crystal  symmetry  system  method  remark  result  observed
tetragonal Mg<sub>5</sub>Bi<sub>2</sub>Te<sub>2</sub>  No. 137  (101)-oriented surface  r2SCAN+rVV10  may be polar  surface energy σ 0.5 J/m2  -
orthorhombic GaCr<sub>2</sub>O<sub>5</sub>  No. 63  (110)-oriented surface  r2SCAN+rVV10  -  surface energy σ 1.2 J/m2  -
triclinic Ga<sub>5</sub>Al<sub>3</sub>GeO<sub>14</sub>  No. 1  -  r²SCAN  -  formation energy per atom -2.4 eV per atom  -
hexagonal UCoGeH<sub>2</sub>  No. 194  (10-12)-oriented surface  GGA-PBEsol  -  surface energy σ 1.6 J/m2  -
Sc2GeSe  R-3m  -  HSE  -  calculated energy band gap 0.0 eV  -
monoclinic GeTa<sub>2</sub>O<sub>6</sub>  No. 9  -  HSE  -  calculated minimum direct band gap 3.35 eV  -
monoclinic Ag<sub>2</sub>MgSn<sub>3</sub>Se<sub>4</sub>S<sub>4</sub>  No. 12  (310)-oriented surface  r²SCAN  -  surface energy σ 0.4 J/m2  -
Ba5Hf4TaN10  P4/n  -  r²SCAN  -  formation energy per atom -1.5 eV per atom  -
tetragonal Y<sub>16</sub>Si<sub>11</sub>Te  No. 81  -  r²SCAN  -  formation energy per atom -0.9 eV per atom  -
monoclinic LiBa<sub>2</sub>B<sub>5</sub>O<sub>10</sub>  No. 11  -  r²SCAN  -  self-trapped electron level depth 2.93 eV; electron self-trapping energy 0.89 eV  -
trigonal Li<sub>24</sub>BeZn<sub>7</sub>P<sub>4</sub>  No. 156  (0001)-oriented surface  r²SCAN  -  surface energy σ 0.6 J/m2  -
cubic ordered Ga<sub>0.75</sub>Al<sub>0.25</sub>N  No. 215  -  HSE  -  calculated energy band gap 3.6 eV  Ga0.75Al0.25N (alloy): optical gap = 4.2 eV (film, nanostructure, 10 K, approximate absorption edge, waveguide layer in GaN quantum dot heterostructure, photoluminescence excitation)